DFT results

PdIn6Ge2 (space group P-62m)
functional: r²SCAN
Re εr at 633 nm wavelength: -27
imaginary relative permittivity (2nk) at 633 nm: 30

orthorhombic NbRhIrPt (space group Pmmm)
functional: r²SCAN
Re εr at 633 nm wavelength: 13
imaginary relative permittivity (2nk) at 633 nm: 46

monoclinic Ni3CoTe8 (space group C2/m)
functional: r²SCAN+rVV10
Re εr at 633 nm wavelength: -7.6
imaginary relative permittivity (2nk) at 633 nm: 23

monoclinic SrCa3Ir (space group C2/m)
functional: r²SCAN
Re εr at 633 nm wavelength: -4.9
imaginary relative permittivity (2nk) at 633 nm: 7.6

trigonal Sb3Te2S (space group P-3m1)
functional: r²SCAN+rVV10
Re εr at 633 nm wavelength: 21
imaginary relative permittivity (2nk) at 633 nm: 37

hexagonal CeCu2Zn3 (space group P6/mmm)
functional: r²SCAN
Re εr at 633 nm wavelength: -11
imaginary relative permittivity (2nk) at 633 nm: 16

LaNi2Pt3 (space group P6/mmm)
functional: r²SCAN
Re εr at 633 nm wavelength: -9.0
imaginary relative permittivity (2nk) at 633 nm: 24

DyB2C2 (space group P4/mbm)
functional: r²SCAN
Re εr at 633 nm wavelength: 0.05
imaginary relative permittivity (2nk) at 633 nm: 6.4

Pd3VSe4 (space group P-43m)
functional: r²SCAN+rVV10
Re εr at 633 nm wavelength: 1.5
imaginary relative permittivity (2nk) at 633 nm: 9.5

monoclinic RaMg3Pb2 (space group C2/m)
functional: r²SCAN
Re εr at 633 nm wavelength: 4.4
imaginary relative permittivity (2nk) at 633 nm: 25

MnIrO4 (space group Cmmm)
functional: r²SCAN+U
Re εr at 633 nm wavelength: 9.2
imaginary relative permittivity (2nk) at 633 nm: 7.9

tetragonal MgZr5In4 (space group P4/mmm)
functional: r²SCAN
Re εr at 633 nm wavelength: 2.9
imaginary relative permittivity (2nk) at 633 nm: 16